formula & system & method & remark & result \\
\hline
2nd TS of Al-O scission in Al$_{2}$O$_{3}$ wet etching (etchant HF, water solvent, cluster model AlF$_{2}$(H$_{2}$O)-OAl(OH)$_{2}$(H$_{2}$O)) & 3 further explicit waters, etchant at 1 mol/L, a path on which the metal first binds the new group; at this point: Al-O breaks & B3LYP-D4/C-PCM & - & Al-O distance (bond to the leaving group) 2.713 Å; magnitude of the imaginary frequency 105 cm-1 \\
the gas-phase protolysis Al(CH3CH(CH3)O)(CH3)2 + HCOOH → Al(HCOO)(CH3)2 + CH3CH(CH3)OH & - & ωB97X-D3(BJ) & - & Al-O distance (new bond in the first product) 1.94 Å; Al-O Mayer bond order (new bond in the first product) 1.17; Hirshfeld charge on the Al in the first product 0.56 e; H-O distance (new bond in the second product) 0.96 Å; H-O Mayer bond order (new bond in the second product) 0.98 \\
second transition state in the aqueous cleavage of the Al-O bond of Al(OH)2(H2O)-OSi(OH)3 (a cluster model of a silicate of Al) by oxalic acid & 3 further explicit waters, etchant at 1 mol/L, a path on which the metal first binds the new group; at this point: Al-O forms & B3LYP-D4/C-PCM & - & Al-O distance (bond to the leaving group) 1.741 Å; magnitude of the imaginary frequency 71 cm-1; Al-O distance (forming bond) 2.986 Å; angle between the forming bond and the bond to the leaving group 78 degrees \\
gaseous AlOF & name: fluorooxoaluminium & ωB97X-D3(BJ) & - & Al-O distance 1.592 Å; Al-F distance 1.635 Å; F-Al-O angle 180 degrees \\
gas-phase reaction Al(CH3CH(CH3)O)(CH3)2 + Si(CH3)(OSiH3)3 → Al(CH3)3 + Si(OSiH3)3(OCH(CH3)2) & second reactant: a molecular model of a methyl; surface modeled: a low-k organosilicate & ωB97X-D3(BJ) & - & Al-O distance (reacting bond in the first reactant) 1.70 Å; Al-O Mayer bond order (reacting bond in the first reactant) 1.14; Hirshfeld charge on the Al in the first reactant 0.61 e; Si-C distance (reacting bond in the second reactant) 1.84 Å; Si-C Mayer bond order (reacting bond in the second reactant) 1.22; Hirshfeld charge on the Si at the reaction site in the second reactant 0.57 e \\
the first transition state in the aqueous cleavage of the Al-O bond of AlF2(H2O)-OAl(OH)2(H2O) (a cluster model of Al2O3) by H2O2 (keeping its O-O bond) & 3 further explicit waters, etchant at 1 mol/L, a path on which the metal first binds the new group; at this point: Al-O forms & B3LYP-D4/C-PCM & - & Al-O distance (bond to the leaving group) 1.853 Å; magnitude of the imaginary frequency 53 cm-1; Al-O distance (forming bond) 2.699 Å; angle between the forming bond and the bond to the leaving group 84 degrees \\
gaseous Al(O)H⁻ & doublet, anion of: hydridooxoaluminium & ωB97X-D3(BJ) & - & Al-O distance 1.640 Å; Al-H distance 1.663 Å; H-Al-O angle 126 degrees \\
reactant complex of the gas-phase ligand exchange Cu(acac)2 + AlH3 → CuH(acac) + AlH2(acac) & doublet; acac: acetylacetonate & ωB97X-D3(BJ) & - & Al-O distance (bond that the reaction forms) 1.91 Å; Al-O Mayer bond order (bond that the reaction forms) 0.48 \\
the first transition state in the aqueous cleavage of the Al-O bond of [Al(OH)3-OSi(OH)3]⁻ (a cluster model of a silicate of Al) by HF2⁻ & 3 further explicit waters, etchant at 1 mol/L, a path on which the metal first binds the new group; at this point: Al-F forms & B3LYP-D4/C-PCM & continuum solvation is poor at so high a charge & Al-O distance (bond to the leaving group) 1.759 Å; magnitude of the imaginary frequency 152 cm-1; Al-F distance (forming bond) 2.423 Å; angle between the forming bond and the bond to the leaving group 83 degrees \\
the transition state of the gas-phase ligand exchange Rh(hfac)(CO)2 + Al(CH3)3 → Rh(CH3)(CO)2 + Al(hfac)(CH3)2 & singlet path, step 1 of 2; hfac: hexafluoroacetylacetonate & ωB97X-D3(BJ) & - & Al-O distance (bond that the reaction forms) 1.97 Å; Al-O Mayer bond order (bond that the reaction forms) 0.35 \\
the gas-phase reaction Al(CH3CH(CH3)O)(CH3)2 + SiH3OH → Al(OSiH3)(CH3)2 + CH3CH(CH3)OH & second reactant: a molecular model of a lone silanol, in its smallest model; surface modeled: silica & ωB97X-D3(BJ) & - & Al-O distance (reacting bond in the first reactant) 1.70 Å; Al-O Mayer bond order (reacting bond in the first reactant) 1.14; Hirshfeld charge on the Al in the first reactant 0.61 e; H-O distance (reacting bond in the second reactant) 0.96 Å; H-O Mayer bond order (reacting bond in the second reactant) 0.94 \\
intermediate of the gas-phase ligand exchange Al(CH3CH(CH3)O)(CH3)2 + AlH3 → AlH(CH3)2 + AlH2(CH3CH(CH3)O) & singlet, with both the old and the new bonds & ωB97X-D3(BJ) & - & Al-O distance (bond that the reaction breaks) 1.85 Å; Al-O Mayer bond order (bond that the reaction breaks) 0.62; Al-H distance (bond that the reaction breaks) 1.73 Å; Al-H Mayer bond order (bond that the reaction breaks) 0.51; Al-H distance (bond that the reaction forms) 1.77 Å; Al-H Mayer bond order (bond that the reaction forms) 0.43 \\
transition state in the aqueous cleavage of the Al-O bond of Al(OH)F(H2O)-OAl(OH)2(H2O) (a cluster model of Al2O3) by OH⁻ & 3 further explicit waters, etchant at 1 mol/L, hydrolysis; at this point: Al-O breaks & B3LYP-D4/C-PCM & - & Al-O distance (bond to the leaving group) 2.667 Å; magnitude of the imaginary frequency 101 cm-1 \\
gas-phase reaction Al(CH3CH(CH3)O)(CH3)2 + Si(OCH3)(OSiH3)3 → Al(CH3CH(CH3)O)(CH3O)(CH3) + Si(CH3)(OSiH3)3 & second reactant: a molecular model of a methoxy group; surface modeled: silica & ωB97X-D3(BJ) & - & Al-O distance (new bond in the first product) 1.69 Å; Al-O Mayer bond order (new bond in the first product) 1.16; Hirshfeld charge on the Al in the first product 0.64 e; Si-C distance (new bond in the second product) 1.84 Å; Si-C Mayer bond order (new bond in the second product) 1.22; Hirshfeld charge on the Si at the reaction site in the second product 0.57 e \\
the gas-phase reaction Al(CH3CH(CH3)O)(CH3)2 + SiH3NHSiH3 → Al(N(SiH3)2)(CH3)2 + CH3CH(CH3)OH & second reactant: a molecular model of an imide bridge; surface modeled: silicon nitride & ωB97X-D3(BJ) & - & Al-O distance (reacting bond in the first reactant) 1.70 Å; Al-O Mayer bond order (reacting bond in the first reactant) 1.14; Hirshfeld charge on the Al in the first reactant 0.61 e; H-N distance (reacting bond in the second reactant) 1.01 Å; H-N Mayer bond order (reacting bond in the second reactant) 0.91 \\
the product complex of the gas-phase ligand exchange Rh(C2H4)2(acac) + AlH3 → RhH(C2H4)2 + AlH2(acac) & singlet; acac: acetylacetonate & ωB97X-D3(BJ) & - & Al-O distance (bond that the reaction forms) 1.85 Å; Al-O Mayer bond order (bond that the reaction forms) 1.35 \\
gaseous AlOBr⁻ & doublet, anion of: bromooxoaluminium & ωB97X-D3(BJ) & - & Al-O distance 1.632 Å; Al-Br distance 2.406 Å; Br-Al-O angle 127 degrees \\